Computed values

HSE06@PBE predicts that a 2D sheet of In₄Te₂SeS [Cm, monoclinic] (2-layer stack) (remark: doubtful) has a conduction band minimum below the vacuum level of 4.09 eV.
r2SCAN meta-GGA gives neutral arsenic on the antimony site (site 2 of 4) in GaAl₇As₄Sb₄ [P1, triclinic] (32-atom host supercell) a mean outward displacement of first-shell atoms from the defect site of -0.130 Å and a displacement d_max of the most displaced host atom of 0.134 Å.